{"compound": "In₈AuPd₆", "space_group": "#148", "system": "(0001) surface, 11.0 Å film", "method": "r2SCAN", "remark": "doubtful", "mean density of states in a window of roughly ±0.2 eV centred on EF [states/eV per atom]": 0.351}
{"compound": "La2Pd6B", "space_group": "R-3m", "system": "(0001) surface, 10.3 Å film", "method": "r2SCAN+SOC", "mean density of states in a window of roughly ±0.2 eV centred on EF [states/eV per atom]": 0.304}
{"compound": "Al₄NiCo₂", "space_group": "#160", "system": "(112̄0) surface, 5.4 Å film", "method": "PBEsol", "mean density of states in a window of roughly ±0.2 eV centred on EF [states/eV per atom]": 0.815, "spin polarization around the Fermi energy [%]": -28.93, "largest local magnetic moment (spin contribution) [μB]": 0.992}
{"compound": "Nb5Se4", "space_group": "I4/m", "system": "(110) surface, 20.9 Å film", "method": "PBEsol", "mean density of states in a window of roughly ±0.2 eV centred on EF [states/eV per atom]": 0.525}